Simulation summary

Calculations on the gas-phase dissociative electron attachment e⁻ + SiH3Me → SiH3 + CH3⁻ with B2GP-PLYP-D3(BJ)//ωB97X-D3(BJ) (remark: not checked against measurements) yield a thermochemical threshold at 0 K of 3.73 eV.